Computed values

Formula  Space group  Functional  Heat of formation [eV atom⁻¹]
V₆CrOs₃Ru₂  Immm  PET-OMat-S (machine-learned potential)  -0.28